r2SCAN+rVV10 gives neutral Pt on the Ni site in orthorhombic NiPt₂Co in Pmm2 (32-site supercell) a density of electronic states g(E) within roughly 0.4 eV on either side of the Fermi level of 0.911 states/eV per atom, a spin polarization P close to the Fermi level of -59.41 %, a total spin moment ms of the cell of 28.58 μB and a maximum local spin moment of 2.187 μB.

PBEsol predicts that Tl on the Ga site in tetragonal GaAu₄La₂Ge₃ in P4̄m2 (1 of 4 replaced) has a density of electronic states g(E) within roughly 0.4 eV on either side of the Fermi level of 0.372 states/eV per atom.

rVV10 predicts that an isolated sheet of orthorhombic ScTeI in Pmmn (3-layer slab) has a cleavage energy Ecl of 0.33 J m⁻².

PBEsol gives the (112̄0) face of hexagonal titanium(II) selenide (TiSe) in P6̄m2 (11.8 Å thin film) an E_vac − EF of 3.74 eV.

HSE06 predicts that monoclinic NbZrNO₃ in P2₁ has a V/N of 11.2 Å^3/atom.

r2SCAN+rVV10 predicts that a neutral H interstitial in Ti3Ni4Ge2Si2 in C2/m (33-atom cell, from the pure elements) has a defect formation enthalpy ΔHf of 0.82 eV.

HSE06 predicts that Sr2SnF8 in C2/m has a unit-cell parameter a of 10.19 Å, a lattice constant b of 7.714 Å and a unit-cell parameter c of 4.747 Å.

HSE06 predicts that the (112̄0) face of trigonal Cu₂CaSrAs₂ in P3̄m1 (8.3 Å thin film) has a calculated Eg (direct) of 1.108 eV.